MgVO₃ in Cmcm
functional: DFT (r2SCAN)
theoretical band gap: 1.76 eV

ZnInGaSnN₄ in Pm
functional: hybrid DFT (HSE06)
theoretical band gap: 0.63 eV

Bi₅Sb₃O₁₄ in P1̄
functional: GW (G0W0@PBEsol)
theoretical band gap: 2.22 eV

TlGaSSe in P3m1, +0.75% uniaxial strain along [1-100]
functional: HSE06+D3
theoretical band gap: 0.87 eV